Calculated properties

Compound	System	Method	Remark	Result
gaseous YMe2(OH)	name: hydroxodimethylyttrium	PBE0-D3(BJ)//ωB97X-D3(BJ)	not checked against measurements	vertical IE 8.07 eV; IP_ad 7.60 eV; EA_vert 0.50 eV; EA_adiab 0.70 eV; first VDE of the corresponding monoanion 0.78 eV
gaseous BMe(NMe3)	name: methyl(trimethylamine)boron	ωB97M-V//ωB97X-D3(BJ)	not checked against measurements	vertical IE 5.86 eV; IP_ad 5.30 eV
gaseous PH(NHMe)2	name: bis(methylamino)phosphine	B2GP-PLYP-D3(BJ)//ωB97X-D3(BJ)	not checked against measurements	vertical IE 8.58 eV; IP_ad 7.55 eV
gaseous CuCl(C2H4)	name: chloro(ethylene)copper	B2GP-PLYP-D3(BJ)//ωB97X-D3(BJ)	not checked against measurements	vertical IE 9.53 eV; EA_vert 0.04 eV; EA_adiab 0.44 eV; first VDE of the corresponding monoanion 1.25 eV
gaseous WOCl4(C2H4)	name: tetrachloro(ethylene)oxotungsten	PBE0-D3(BJ)//ωB97X-D3(BJ)	not checked against measurements	vertical IE 10.39 eV; AIE (cation rearranges) 9.20 eV; EA_vert 3.20 eV; EA_adiab 3.45 eV; first VDE of the corresponding monoanion 3.66 eV
gaseous GaHBr	name: bromohydridogallium	r²SCAN-D4//ωB97X-D3(BJ)	not checked against measurements	vertical IE 8.58 eV; IP_ad 7.53 eV; EA_vert 1.39 eV; EA_adiab 1.93 eV; first VDE of the corresponding monoanion 2.33 eV
gaseous BCl2(OH)	name: dichloro(hydroxy)borane	B2GP-PLYP-D3(BJ)//ωB97X-D3(BJ)	not checked against measurements	vertical IE 11.76 eV; IP_ad 11.21 eV
gaseous F2	name: fluorine	ωB97M-V//ωB97X-D3(BJ)	-	vertical IE 15.73 eV; IP_ad 15.50 eV